First-principles data

crystal; space group; method; partial DOS of Ni 3d states at E_F per eV and Ni atom; partial DOS of Al 3p states at E_F per eV and Al atom
Ni2Al5; C2/c; r2SCAN meta-GGA; 0.24; 0.19